First-principles data

GGA-PBE predicts that Ir has a density of states within about 0.4 eV of the Fermi level of 0.988 states/eV per atom.
DFT-LDA gives hexagonal close-packed Na a density of states within about 0.4 eV of the Fermi level of 0.446 states/eV per atom.
GGA-PBE predicts that CaAg$_3$ (No. 221) has a density of states within about 0.4 eV of the Fermi level of 0.449 states/eV per atom, a highest zone-centre vibration of the computed cell of 186.0 cm⁻¹ and an energy of mixing from Ca and Ag in the Fm-3m structure of -156.4 meV/atom.
GGA-PBEsol predicts that L12 AuCu3 (Pm-3m) has a density of states within about 0.4 eV of the Fermi level of 0.275 states/eV per atom, a shear modulus (Hill average) of 57.03 GPa, a Young's modulus (Hill average) of 153.9 GPa, an elastic constant C11 of 215.5 GPa, an elastic constant C12 of 148.0 GPa and an elastic constant C44 of 81.00 GPa. When AuCu3 (Pm-3m) is measured, the C11 is 187 GPa (L1_2, single crystal, 298 K), the C12 is 135 GPa (L1_2, single crystal, 298 K) and the C44 is 66.3 GPa (single crystal). When AuCu3 (fcc, Fm-3m) is measured, the Young's modulus is 114.74 GPa (polycrystal).
GGA-PBE gives Li$_7$Mg (No. 187) a density of states within about 0.4 eV of the Fermi level of 0.453 states/eV per atom, a highest zone-centre vibration of the computed cell of 347.9 cm⁻¹ and an energy of mixing from Mg and Li in the P63/mmc structure of -15.59 meV/atom.
GGA-PBE predicts that NbW (No. 221) has a density of states within about 0.4 eV of the Fermi level of 0.667 states/eV per atom, a highest zone-centre vibration of the computed cell of 229.4 cm⁻¹ and an energy of mixing from Nb and W in the Im-3m structure of -44.40 meV/atom.
optB88-vdW gives Ag a density of states within about 0.4 eV of the Fermi level of 0.298 states/eV per atom.
GGA-PBEsol gives fcc La (Fm-3m) a density of states within about 0.4 eV of the Fermi level of 1.648 states/eV per atom and a highest zone-centre vibration of the computed cell of 102.2 cm⁻¹.
DFT-LDA gives Al$_4$As$_3$N (No. 215) (remark: doubtful) a density of states within about 0.4 eV of the Fermi level of 0.073 states/eV per atom.
DFT-LDA predicts that NiAl (R-3m) has a density of states within about 0.4 eV of the Fermi level of 0.418 states/eV per atom.
GGA-PBEsol gives Sn4Sb3As (Pm-3m) (remark: doubtful) a density of states within about 0.4 eV of the Fermi level of 0.450 states/eV per atom, a shear modulus (Hill average) of 26.71 GPa, a Young's modulus (Hill average) of 70.13 GPa, a Poisson's ratio (Hill average) of 0.313, a longitudinal speed of sound in a polycrystal of 3.737 km/s and a transverse speed of sound in a polycrystal of 1.951 km/s.
vdW-DF-C09 gives Ni$_3$OsAl$_4$ (No. 229) a density of states within about 0.4 eV of the Fermi level of 0.412 states/eV per atom and an energy of mixing from OsAl and NiAl in the Pm-3m structure of -12.91 meV/atom.
AM05 predicts that VCr (Pm-3m) has a density of states within about 0.4 eV of the Fermi level of 0.885 states/eV per atom.
LAK gives CsCl-type VRu (remark: doubtful) a density of states within about 0.4 eV of the Fermi level of 1.365 states/eV per atom.
rev-vdW-DF2 predicts that rock-salt ZrC (Fm-3m) has a density of states within about 0.4 eV of the Fermi level of 0.165 states/eV per atom, a Drude plasma energy (mean over directions) of 3.159 eV and a resistivity times mean free path, ρλ (mean over directions) of 31.43 10⁻¹⁶ Ω m².
DFT-LDA predicts that TaNbIr$_6$ (No. 225) has a density of states within about 0.4 eV of the Fermi level of 0.401 states/eV per atom and an energy of mixing from TaIr3 and NbIr3 in the Pm-3m structure of 0.111 meV/atom.
DFT-LDA gives Al (R-3m) a density of states within about 0.4 eV of the Fermi level of 0.243 states/eV per atom.
revPBE gives IrPd$_3$ (No. 221) a density of states within about 0.4 eV of the Fermi level of 1.535 states/eV per atom and an energy of mixing from Pd and Ir in the Fm-3m structure of 150.0 meV/atom.
GGA-PBEsol predicts that NbIr3 (Pm-3m) has a density of states within about 0.4 eV of the Fermi level of 0.422 states/eV per atom, a shear modulus (Hill average) of 227.8 GPa, a Young's modulus (Hill average) of 561.3 GPa, an elastic constant C11 of 580.8 GPa, an elastic constant C12 of 233.3 GPa and an elastic constant C44 of 273.1 GPa.
r²SCAN predicts that B2 RuAl (Pm-3m) has a density of states within about 0.4 eV of the Fermi level of 0.738 states/eV per atom.